Relaxed structures from a DFT study of these cases, among others:
- a bilayer of HfSSe (Se-Hf-S from the bottom) on HfSSe (S-Hf-Se from the bottom) in AbC AbC stacking; sites lettered from the bottom, anions in capitals
- a bilayer of HfSSe (Se-Hf-S from the bottom) on HfSSe (S-Hf-Se from the bottom) in AbC BcA stacking; sites lettered from the bottom, anions in capitals
- a bilayer of HfSSe (Se-Hf-S from the bottom) on HfSSe (S-Hf-Se from the bottom) midway between AbC AbC and AbC BcA stacking; sites lettered from the bottom, anions in capitals
- a bilayer of HfSSe (Se-Hf-S from the bottom) on HfSSe (S-Hf-Se from the bottom) in AbC CaB stacking; sites lettered from the bottom, anions in capitals
- a bilayer of HfSSe (Se-Hf-S from the bottom) on HfSSe (S-Hf-Se from the bottom) sliding from AbC AbC to AbC BcA stacking; sites lettered from the bottom, anions in capitals
- a bilayer of HfSSe (Se-Hf-S from the bottom) on HfSSe (S-Hf-Se from the bottom) with its upper layer shifted 1/6 of the cell's long diagonal from AbC CaB stacking; sites lettered from the bottom, anions in capitals
- a bilayer of HfSSe (Se-Hf-S from the bottom) on HfSSe (S-Hf-Se from the bottom) with its upper layer shifted 5/12 of the cell's long diagonal from AbC CaB stacking; sites lettered from the bottom, anions in capitals
- a bilayer of HfSSe (Se-Hf-S from the bottom) on HfSSe (S-Hf-Se from the bottom) with its upper layer shifted 7/12 of the cell's long diagonal from AbC CaB stacking; sites lettered from the bottom, anions in capitals

They can include metastable forms, forms that only their symmetry keeps from distorting, and reference structures, such as a clean host or a free molecule. Many lattices were held, and may come from another functional.

A free-standing sheet (2 Hf, 2 S and 2 Se atoms), relaxed in r2SCAN+rVV10:
6
Lattice="3.1928 -1.8434 0 3.1928 1.8434 0 0 0 24" pbc="T T F"
S 0 0 7.13
Hf 2.129 0 8.517
Se 4.257 0 10.124
Se 4.257 0 13.876
Hf 0 0 15.483
S 2.129 0 16.87

A free-standing sheet (2 Hf, 2 S and 2 Se atoms), relaxed in r2SCAN+rVV10 with the layers' lateral shift held:
6
Lattice="3.1928 -1.8434 0 3.1928 1.8434 0 0 0 24" pbc="T T F"
S 0.001 0 7.261
Hf 2.132 0 8.648
Se 4.253 0 10.255
Se 5.325 0 13.745
Hf 1.061 0 15.352
S 3.192 0 16.739

A free-standing sheet (2 Hf, 2 S and 2 Se atoms), relaxed in r2SCAN+rVV10:
6
Lattice="3.1928 -1.8434 0 3.1928 1.8434 0 0 0 24" pbc="T T F"
S 0 0 7.44
Hf 2.129 0 8.828
Se 4.257 0 10.435
Se 0 0 13.565
Hf 2.129 0 15.172
S 4.257 0 16.56

A free-standing sheet (2 Hf, 2 S and 2 Se atoms), relaxed in r2SCAN+rVV10 with the layers' lateral shift held:
6
Lattice="3.1928 -1.8434 0 3.1928 1.8434 0 0 0 24" pbc="T T F"
S 6.385 0 7.404
Hf 2.127 0 8.792
Se 4.259 0 10.399
Se 0.53 0 13.601
Hf 2.662 0 15.208
S 4.79 0 16.596

A free-standing sheet (2 Hf, 2 S and 2 Se atoms), relaxed in r2SCAN+rVV10 with the layers' lateral shift held:
6
Lattice="3.1928 -1.8434 0 3.1928 1.8434 0 0 0 24" pbc="T T F"
S -0.001 0 7.357
Hf 2.128 0 8.744
Se 4.258 0 10.352
Se 1.063 0 13.648
Hf 3.193 0 15.256
S 5.322 0 16.643

A free-standing sheet (2 Hf, 2 S and 2 Se atoms), relaxed in r2SCAN+rVV10 with the layers' lateral shift held:
6
Lattice="3.1928 -1.8434 0 3.1928 1.8434 0 0 0 24" pbc="T T F"
S 0 0 7.354
Hf 2.129 0 8.741
Se 4.256 0 10.348
Se 1.597 0 13.652
Hf 3.724 0 15.259
S 5.853 0 16.646

A free-standing sheet (2 Hf, 2 S and 2 Se atoms), relaxed in r2SCAN+rVV10:
6
Lattice="3.1928 -1.8434 0 3.1928 1.8434 0 0 0 24" pbc="T T F"
S 0 0 7.367
Hf 2.129 0 8.753
Se 4.257 0 10.361
Se 2.129 0 13.639
Hf 4.257 0 15.247
S 0 0 16.633

A free-standing sheet (2 Hf, 2 S and 2 Se atoms), relaxed in r2SCAN+rVV10 with the layers' lateral shift held:
6
Lattice="3.1928 -1.8434 0 3.1928 1.8434 0 0 0 24" pbc="T T F"
S -0.001 0 7.247
Hf 2.126 0 8.634
Se 4.261 0 10.241
Se 3.189 0 13.759
Hf 5.324 0 15.366
S 1.065 0 16.753

A free-standing sheet (2 Hf, 2 S and 2 Se atoms), relaxed in rev-vdW-DF2:
6
Lattice="3.1824 -1.8374 0 3.1824 1.8374 0 0 0 24" pbc="T T F"
S 0 0 7.145
Hf 2.122 0 8.545
Se 4.243 0 10.178
Se 4.243 0 13.822
Hf 0 0 15.455
S 2.122 0 16.855

A free-standing sheet (2 Hf, 2 S and 2 Se atoms), relaxed in rev-vdW-DF2 with the layers' lateral shift held:
6
Lattice="3.1824 -1.8374 0 3.1824 1.8374 0 0 0 24" pbc="T T F"
S 0.001 0 7.266
Hf 2.126 0 8.666
Se 4.239 0 10.299
Se 5.309 0 13.701
Hf 1.057 0 15.334
S 3.182 0 16.734

A free-standing sheet (2 Hf, 2 S and 2 Se atoms), relaxed in rev-vdW-DF2:
6
Lattice="3.1824 -1.8374 0 3.1824 1.8374 0 0 0 24" pbc="T T F"
S 0 0 7.454
Hf 2.122 0 8.855
Se 4.243 0 10.489
Se 0 0 13.511
Hf 2.122 0 15.145
S 4.243 0 16.546

A free-standing sheet (2 Hf, 2 S and 2 Se atoms), relaxed in rev-vdW-DF2 with the layers' lateral shift held:
6
Lattice="3.1824 -1.8374 0 3.1824 1.8374 0 0 0 24" pbc="T T F"
S 6.364 0 7.412
Hf 2.12 0 8.813
Se 4.245 0 10.446
Se 0.528 0 13.554
Hf 2.653 0 15.187
S 4.775 0 16.588

A free-standing sheet (2 Hf, 2 S and 2 Se atoms), relaxed in rev-vdW-DF2 with the layers' lateral shift held:
6
Lattice="3.1824 -1.8374 0 3.1824 1.8374 0 0 0 24" pbc="T T F"
S 6.364 0 7.362
Hf 2.121 0 8.763
Se 4.244 0 10.397
Se 1.06 0 13.603
Hf 3.183 0 15.237
S 5.305 0 16.638

A free-standing sheet (2 Hf, 2 S and 2 Se atoms), relaxed in rev-vdW-DF2 with the layers' lateral shift held:
6
Lattice="3.1824 -1.8374 0 3.1824 1.8374 0 0 0 24" pbc="T T F"
S 0 0 7.355
Hf 2.122 0 8.755
Se 4.243 0 10.389
Se 1.592 0 13.611
Hf 3.712 0 15.245
S 5.834 0 16.645

A free-standing sheet (2 Hf, 2 S and 2 Se atoms), relaxed in rev-vdW-DF2:
6
Lattice="3.1824 -1.8374 0 3.1824 1.8374 0 0 0 24" pbc="T T F"
S 0 0 7.369
Hf 2.122 0 8.769
Se 4.243 0 10.403
Se 2.122 0 13.597
Hf 4.243 0 15.231
S 0 0 16.631

A free-standing sheet (2 Hf, 2 S and 2 Se atoms), relaxed in rev-vdW-DF2 with the layers' lateral shift held:
6
Lattice="3.1824 -1.8374 0 3.1824 1.8374 0 0 0 24" pbc="T T F"
S 0 0 7.25
Hf 2.118 0 8.65
Se 4.247 0 10.283
Se 3.179 0 13.717
Hf 5.307 0 15.35
S 1.061 0 16.75

A free-standing sheet (2 Hf, 2 S and 2 Se atoms), relaxed in optB86b-vdW:
6
Lattice="3.1779 -1.8347 0 3.1779 1.8347 0 0 0 24" pbc="T T F"
S 0 0 7.139
Hf 2.119 0 8.543
Se 4.237 0 10.177
Se 4.237 0 13.823
Hf 0 0 15.457
S 2.119 0 16.861

A free-standing sheet (2 Hf, 2 S and 2 Se atoms), relaxed in optB86b-vdW with the layers' lateral shift held:
6
Lattice="3.1779 -1.8347 0 3.1779 1.8347 0 0 0 24" pbc="T T F"
S 0.001 0 7.259
Hf 2.122 0 8.663
Se 4.233 0 10.297
Se 5.301 0 13.703
Hf 1.055 0 15.337
S 3.177 0 16.741

A free-standing sheet (2 Hf, 2 S and 2 Se atoms), relaxed in optB86b-vdW:
6
Lattice="3.1779 -1.8347 0 3.1779 1.8347 0 0 0 24" pbc="T T F"
S 0 0 7.447
Hf 2.119 0 8.85
Se 4.237 0 10.486
Se 0 0 13.514
Hf 2.119 0 15.15
S 4.237 0 16.553

A free-standing sheet (2 Hf, 2 S and 2 Se atoms), relaxed in optB86b-vdW with the layers' lateral shift held:
6
Lattice="3.1779 -1.8347 0 3.1779 1.8347 0 0 0 24" pbc="T T F"
S 6.355 0 7.404
Hf 2.117 0 8.808
Se 4.239 0 10.443
Se 0.527 0 13.557
Hf 2.649 0 15.192
S 4.768 0 16.596

A free-standing sheet (2 Hf, 2 S and 2 Se atoms), relaxed in optB86b-vdW with the layers' lateral shift held:
6
Lattice="3.1779 -1.8347 0 3.1779 1.8347 0 0 0 24" pbc="T T F"
S -0.001 0 7.355
Hf 2.118 0 8.758
Se 4.238 0 10.394
Se 1.058 0 13.606
Hf 3.178 0 15.242
S 5.297 0 16.645

A free-standing sheet (2 Hf, 2 S and 2 Se atoms), relaxed in optB86b-vdW with the layers' lateral shift held:
6
Lattice="3.1779 -1.8347 0 3.1779 1.8347 0 0 0 24" pbc="T T F"
S 0 0 7.348
Hf 2.119 0 8.751
Se 4.236 0 10.387
Se 1.59 0 13.613
Hf 3.707 0 15.249
S 5.826 0 16.652

A free-standing sheet (2 Hf, 2 S and 2 Se atoms), relaxed in optB86b-vdW:
6
Lattice="3.1779 -1.8347 0 3.1779 1.8347 0 0 0 24" pbc="T T F"
S 0 0 7.36
Hf 2.119 0 8.762
Se 4.237 0 10.398
Se 2.119 0 13.602
Hf 4.237 0 15.238
S 0 0 16.64

A free-standing sheet (2 Hf, 2 S and 2 Se atoms), relaxed in optB86b-vdW with the layers' lateral shift held:
6
Lattice="3.1779 -1.8347 0 3.1779 1.8347 0 0 0 24" pbc="T T F"
S -0.001 0 7.243
Hf 2.115 0 8.646
Se 4.241 0 10.281
Se 3.174 0 13.719
Hf 5.3 0 15.354
S 1.06 0 16.757

A free-standing sheet (2 Hf, 2 S and 2 Se atoms), relaxed in LDA:
6
Lattice="3.1337 -1.8092 0 3.1337 1.8092 0 0 0 24" pbc="T T F"
S 0 0 7.225
Hf 2.089 0 8.613
Se 4.178 0 10.231
Se 4.178 0 13.769
Hf 0 0 15.387
S 2.089 0 16.775

A free-standing sheet (2 Hf, 2 S and 2 Se atoms), relaxed in LDA with the layers' lateral shift held:
6
Lattice="3.1337 -1.8092 0 3.1337 1.8092 0 0 0 24" pbc="T T F"
S 0 0 7.353
Hf 2.092 0 8.742
Se 4.175 0 10.361
Se 5.226 0 13.639
Hf 1.041 0 15.258
S 3.134 0 16.647

A free-standing sheet (2 Hf, 2 S and 2 Se atoms), relaxed in LDA:
6
Lattice="3.1337 -1.8092 0 3.1337 1.8092 0 0 0 24" pbc="T T F"
S 0 0 7.563
Hf 2.089 0 8.952
Se 4.178 0 10.573
Se 0 0 13.427
Hf 2.089 0 15.048
S 4.178 0 16.437

A free-standing sheet (2 Hf, 2 S and 2 Se atoms), relaxed in LDA with the layers' lateral shift held:
6
Lattice="3.1337 -1.8092 0 3.1337 1.8092 0 0 0 24" pbc="T T F"
S 6.266 0 7.517
Hf 2.088 0 8.906
Se 4.18 0 10.527
Se 0.52 0 13.473
Hf 2.612 0 15.094
S 4.702 0 16.483

A free-standing sheet (2 Hf, 2 S and 2 Se atoms), relaxed in LDA with the layers' lateral shift held:
6
Lattice="3.1337 -1.8092 0 3.1337 1.8092 0 0 0 24" pbc="T T F"
S 6.267 0 7.457
Hf 2.089 0 8.845
Se 4.179 0 10.466
Se 1.044 0 13.534
Hf 3.134 0 15.155
S 5.223 0 16.543

A free-standing sheet (2 Hf, 2 S and 2 Se atoms), relaxed in LDA with the layers' lateral shift held:
6
Lattice="3.1337 -1.8092 0 3.1337 1.8092 0 0 0 24" pbc="T T F"
S 0 0 7.441
Hf 2.09 0 8.829
Se 4.178 0 10.45
Se 1.567 0 13.55
Hf 3.655 0 15.171
S 5.745 0 16.559

A free-standing sheet (2 Hf, 2 S and 2 Se atoms), relaxed in LDA:
6
Lattice="3.1337 -1.8092 0 3.1337 1.8092 0 0 0 24" pbc="T T F"
S 0 0 7.45
Hf 2.089 0 8.838
Se 4.178 0 10.46
Se 2.089 0 13.54
Hf 4.178 0 15.162
S 0 0 16.55

A free-standing sheet (2 Hf, 2 S and 2 Se atoms), relaxed in LDA with the layers' lateral shift held:
6
Lattice="3.1337 -1.8092 0 3.1337 1.8092 0 0 0 24" pbc="T T F"
S 0 0 7.331
Hf 2.086 0 8.719
Se 4.181 0 10.338
Se 3.131 0 13.662
Hf 5.226 0 15.281
S 1.044 0 16.669

A free-standing sheet (2 Hf, 2 S and 2 Se atoms), relaxed in r2SCAN+rVV10 with the layers' lateral shift held:
6
Lattice="3.1928 -1.8434 0 3.1928 1.8434 0 0 0 24" pbc="T T F"
S 3.193 1.842 7.318
Hf 2.128 -0.002 8.705
Se 4.258 0.003 10.312
Se 1.064 0.457 13.688
Hf 3.193 0.463 15.295
S 5.322 0.463 16.682
